DFT results

According to DFT-r2SCAN, interstitial B at the coincidence interface of tetragonal MoSi2(110) with TiN(001) (one solute atom per 1.06 nm², matched at 6:12 surface cells, rotated by 1.7°, TiN strained by 2.7% and -3.8%) (remark: not checked against measurements; an idealized interface, with no sites tried inside the TiN) has a segregation energy from an interstitial site in bulk MoSi2 (negative if bound) (most stable site) of -2.63 eV. At the RPBE level, interstitial B at the coincidence interface of tetragonal MoSi2(110) with β-Si3N4(0001) (one solute atom per 0.53 nm², matched at 3:1 surface cells, rotated by 29.9°, Si3N4 strained by 3.1% and 2.8%) (remark: not checked against measurements; an idealized interface, with no sites tried inside the Si3N4) shows a segregation energy from an interstitial site in bulk MoSi2 (negative if bound) (most stable site) of -2.88 eV.